Calculated properties

With DFT-PBEsol, we obtain for B₇N₄P₃ (R3m, No. 160) ((0001) biaxial strain, ε = -0.75%) a near-Fermi-level density of states (DOS, window half-width ≈ 0.4 eV) of 0.054 states/eV per atom, a strain energy per atom of 1.506 meV atom⁻¹ and a mean in-plane normal stress in the tension-positive convention of -3.768 GPa.
Calculations on Ti₃B₂Si (P6₃/mmc, No. 194) (in the Ti₃C₂Si lattice) with AM05 yield a near-Fermi-level density of states (DOS, window half-width ≈ 0.4 eV) of 0.546 states/eV per atom.
Calculations on TiGaAl (I4₁md, No. 109) (+3% [001] uniaxial strain) with DFT-PBEsol yield a near-Fermi-level density of states (DOS, window half-width ≈ 0.4 eV) of 0.455 states/eV per atom, a strain energy per atom of 7.716 meV atom⁻¹ and a stress along the uniaxial loading direction (positive for tension) of 5.566 GPa.
Calculations on Al4HfZrC5 (R3m) (at 1.5 GPa) with DFT (LDA) yield a near-Fermi-level density of states (DOS, window half-width ≈ 0.4 eV) of 0.157 states/eV per atom.
Calculations on NaNi4Sb12 (Im-3) with r2SCAN+rVV10 yield a near-Fermi-level density of states (DOS, window half-width ≈ 0.4 eV) of 0.516 states/eV per atom.
Calculations on C14 Laves phase YbMg₂ (in the CaMg₂ lattice) with DFT-PBEsol yield a near-Fermi-level density of states (DOS, window half-width ≈ 0.4 eV) of 0.668 states/eV per atom.
With PW91, we obtain for W₃NbSi₈ (C2/m, No. 12) a near-Fermi-level density of states (DOS, window half-width ≈ 0.4 eV) of 0.223 states/eV per atom.
With DFT-r2SCAN, we obtain for TaMo₃S₈ (P6̄m2, No. 187) ((0001) biaxial strain, ε = +3%) a near-Fermi-level density of states (DOS, window half-width ≈ 0.4 eV) of 0.173 states/eV per atom.
Calculations on indium metal (In) (R3̄m, No. 166) with WC (remark: doubtful) yield a near-Fermi-level density of states (DOS, window half-width ≈ 0.4 eV) of 0.415 states/eV per atom.
Calculations on Li₂Pd₂PtSN₈ (C2/m, No. 12) (+2.25% [010]/[001] shear strain) with DFT-r2SCAN yield a near-Fermi-level density of states (DOS, window half-width ≈ 0.4 eV) of 0.545 states/eV per atom.
With DFT-PBEsol, we obtain for La5Si3 (I4/mcm) a near-Fermi-level density of states (DOS, window half-width ≈ 0.4 eV) of 0.949 states/eV per atom.
Calculations on BaHfNi₄Al₆ (P6/mmm, No. 191) (-3% [11̄00] uniaxial strain) with DFT (LDA) yield a near-Fermi-level density of states (DOS, window half-width ≈ 0.4 eV) of 0.557 states/eV per atom.
Calculations on Ga₄B₂N₃P₃ (P3m1, No. 156) (pressure: 1.5 GPa) with r2SCAN+rVV10 yield a near-Fermi-level density of states (DOS, window half-width ≈ 0.4 eV) of 0.143 states/eV per atom.
Calculations on Nb₃Te₄ (P6₃/m, No. 176) with DFT-PBEsol yield a near-Fermi-level density of states (DOS, window half-width ≈ 0.4 eV) of 0.440 states/eV per atom.
Calculations on Ru₄Pt₂NiAl₇ (P4mm, No. 99) (+2.4% [110] uniaxial strain, lateral dimensions fixed) with DFT (LDA) yield a near-Fermi-level density of states (DOS, window half-width ≈ 0.4 eV) of 0.459 states/eV per atom.
Calculations on Ti₂NbMoS₈ (C2/m, No. 12) ((100) biaxial strain, ε = -0.5%) with DFT-PBE yield a near-Fermi-level density of states (DOS, window half-width ≈ 0.4 eV) of 0.472 states/eV per atom.